First-principles data

According to SevenNet-l3i5 (machine-learned potential), MgV₂Te₄ (magnesium vanadium telluride) (No. 12) has an average volume per atom of 25.7 Å^3/atom.
At the r2SCAN+D3(BJ) level, In3GaSe3S (Cm) shows an average volume per atom of 27.5 Å^3/atom.